When antifluorite rubidium selenide is calculated with HSE06@PBE, the calculated E_gap is 2.60 eV.
We ran HSEsol on the (11-20) surface of LuCuS2 (P3m1) (7.6 Å film) and found that its calculated E_gap is 2.74 eV.